| formula | case | theory | remark | result |
|---|---|---|---|---|
| amorphous SiO2 with 4.1 OH per nm² | reaction O-H* + MoO2Br2 → O-MoO2Br* + HBr at a full inhibitor layer of acetic acid (bound by AcOH + OH* → C2H3O2* + H2O; 3.4 per nm²), less one molecule per cell,, 1.45 nm² cell | optB88-vdW//r²SCAN+rVV10 | not checked against measurements; one patch of a glass that a learned potential made; the slab has a lower form | transition-state energy relative to the separated reactants -0.03 eV; activation barrier from the adsorbed state 0.82 eV; ΔE‡ shift of the TS level by the inhibitor (inhibited − uninhibited, best site on each) -0.03 eV; reaction energy from the separated reactants to the adsorbed products -0.38 eV; net reaction energy with reactants and products at infinite separation 0.02 eV |
| OH-terminated amorphous HfO$_{2}$ (6.7 OH nm⁻²) | reaction [C4H10O3P]H* + Hf(OtBu)4 → [C4H10O3P]Hf(OtBu)3* + tBuOH (Hf(OtBu)4 = tetrakis(tert-butoxo)hafnium) at a full inhibitor layer of butylphosphonic acid (bound by BuPO3H2 + OH* → PC4H10O3* + H2O; 3.3 per nm²), lateral cell area: 1.19 nm² | rev-vdW-DF2//r²SCAN+rVV10 | not checked against measurements; one patch of a glass that a learned potential made | transition-state energy relative to the separated reactants 0.66 eV; reaction energy from the separated reactants to the adsorbed products 0.53 eV; net reaction energy with reactants and products at infinite separation 0.74 eV |
| bare (110) face of tungsten | reaction [C2H3O2]* + WCl5 → Cl* + [C2H3O2]WCl4* at a full inhibitor layer of acetic acid (bound by AcOH → C2H3O2* + ½ H2; 7.4 per nm²), less one molecule per cell,, lateral cell area: 1.48 nm² | rev-vdW-DF2//r²SCAN+rVV10 | not checked against measurements; a structure isn't fully relaxed; from a constrained structure, not a true saddle; the true top may be higher | transition-state energy relative to the separated reactants 1.05 eV |
| OH-terminated amorphous Al$_{2}$O$_{3}$ (7.2 OH nm⁻²) | reaction O-H* + Ru(tmm)(CO)3 → O-Ru(CO)3(tmm·H)* (Ru(tmm)(CO)3 = tricarbonyl(trimethylenemethane)ruthenium) at a full inhibitor layer of bis(dimethylamino)dimethylsilane (bound by SiMe2(NMe2)2 + H* → SiC4H12N* + C2H7N; 1.8 per nm²), lateral cell area: 1.11 nm² | optB88-vdW//r²SCAN+rVV10 | not checked against measurements; an unconfirmed saddle; one patch of a glass that a learned potential made; the slab has a lower form | transition-state energy relative to the separated reactants 0.85 eV; activation barrier from the adsorbed state 1.57 eV; ΔE‡ shift of the TS level by the inhibitor (inhibited − uninhibited, best site on each) 0.46 eV |
| bare (0001) face of ruthenium | reaction [C6H13S]* + HfCp(NMe2)3 → NMe2* + [C6H13S]Hf(C5H5)(NMe2)2 (HfCp(NMe2)3 = (cyclopentadienyl)tris(dimethylamido)hafnium) at a full inhibitor layer of hexanethiol (bound by HexSH → C6H13S* + ½ H2; 5.7 per nm²), lateral cell area: 1.57 nm² | rev-vdW-DF2//r²SCAN+rVV10 | not checked against measurements; from a constrained structure, not a true saddle | transition-state energy relative to the separated reactants 9.55 eV; activation barrier from the adsorbed state 9.96 eV |
| amorphous Si3N4 with 4.3 NH2 and 4.3 NH per nm² | reaction Ru(C6H6)(chd) → Ru(C6H6)* + chd (Ru(C6H6)(chd) = (benzene)(1,3-cyclohexadiene)ruthenium) at a full inhibitor layer of acetic acid (bound by AcOH + NH2* → C2H3O2* + NH3; 4.3 per nm²), less one molecule per cell,, 1.16 nm² cell | r²SCAN+rVV10 | not checked against measurements; from a constrained structure, not a true saddle; its edge-sharing tetrahedra may be unusually reactive; one patch of a glass that a learned potential made; the constraint may raise the top; the slab has a lower form | transition-state energy relative to the separated reactants 2.64 eV; activation barrier from the adsorbed state 3.51 eV; ΔE‡ shift of the TS level by the inhibitor (inhibited − uninhibited, best site on each) 0.82 eV |